{"compound": "Pb₄SSe₂Te", "space_group": "Cm", "system": "free-standing 2D crystal, 2-layer slab", "method": "rev-vdW-DF2", "calculated E_g [eV]": 0.92}
{"compound": "alpha-Al2O3", "space_group": "R-3c", "system": "W substituting for Al, 1 in 16", "method": "mBJ", "total spin magnetic moment of the cell [Bohr magnetons]": 3, "maximum site-projected spin moment [Bohr magnetons]": 2.724}
{"compound": "Al₂Ti₄CN", "space_group": "P3̄m1", "method": "DFT-PBE", "average DOS within approximately ±0.4 eV of the Fermi level [states/eV per atom]": 0.438}
{"compound": "C15 ScAl2", "space_group": "Fd-3m", "system": "Mg substituting for Sc, 1 in 8", "method": "DFT-PBE", "average DOS within approximately ±0.4 eV of the Fermi level [states/eV per atom]": 0.509}
{"compound": "vacancy-ordered double perovskite cesium hexachlorotungstate(IV)", "system": "(111) facet, slab thickness = 6.1 Å", "method": "DFT-PBE", "surface energy γ [J/m2]": 0.06}
{"compound": "Sc₂InAlN₄ (scandium indium aluminum nitride)", "space_group": "Cm", "method": "LAK", "remark": "doubtful: it includes the strain energy of another functional's geometry", "ΔE_f [eV atom⁻¹]": -1.26}
{"compound": "rutile VO2", "space_group": "P42/mnm", "system": "(001) surface, 5.7 Å film", "method": "PBE+U", "CBM depth below vacuum [eV]": 4.94}
{"compound": "ordered Ge₀.₅Si₂.₅N₄", "space_group": "Pm", "method": "mBJ", "calculated widest gap in the density of states around E_F [eV]": 5.465, "calculated gap between the highest occupied and lowest unoccupied levels [eV]": 5.465}
{"compound": "orthorhombic PtSi", "space_group": "Pnma", "system": "neutral H interstitial, 32-atom cell", "method": "DFT-PBE", "displacement d_max of the most displaced host atom [Å]": 0.203}
{"compound": "SnMg₂SiN₄", "space_group": "I4̄", "system": "(100) facet, slab thickness = 11.8 Å", "method": "hybrid DFT (HSE06)", "calculated E_g [eV]": 0.65}
{"compound": "ZrSn₂S₆ (zirconium tin sulfide)", "system": "free-standing 2D crystal", "method": "DFT-PBEsol", "CBM depth below vacuum [eV]": 5.67}
{"compound": "MgHgSeTe", "space_group": "P3m1", "system": "(11-20) surface, 8.9 Å film", "method": "DFT-PBE", "calculated E_g [eV]": 1.37}
{"compound": "carbon", "space_group": "Fd3̄m", "system": "(110) facet, H-terminated 15.1 Å slab", "method": "revPBE+D3(BJ)", "calculated smallest direct gap [eV]": 1.943, "observed": "bulk C (diamond, Fd-3m): smallest direct gap 7.3 eV (298 K)"}
{"compound": "RbC2N3", "system": "(100) film, about 9 Å thick", "method": "DFT-PBEsol", "a [Å]": 6.506, "b lattice parameter [Å]": 7.625, "mean NN distance [Å]": 1.488, "separation of the outermost nuclei along the surface normal [Å]": 7.063}
{"compound": "Pb2Bi2Te5", "space_group": "Cm", "system": "Sn substituting for Bi (site 2 of 2), 1 in 8", "method": "DFT-PBEsol", "calculated gap between the highest occupied and lowest unoccupied levels [eV]": 0.000}
{"compound": "zinc germanium nitride", "space_group": "R3m", "system": "(112̄0) facet, slab thickness = 6.4 Å", "method": "DFT-PBEsol", "mean NN distance [Å]": 1.849, "distance between the top and bottom atomic planes of the slab [Å]": 5.326, "minimum nearest-neighbour distance [Å]": 1.765}